Formula & System & Method & Remark & Change in enthalpy on reaction, ΔH, at 298 K [eV] \\
\hline
reaction Ir(acac)(CO)2(g) + 6 O2(g) → Ir(s) + 7 CO2(g) + 3/2 H2(g) + 2 H2O(g) & acac: acetylacetonate & ωB97M(2) with measured sublimation enthalpies & the same calculation in ωB97M-V missed its lab check & -25.58 \\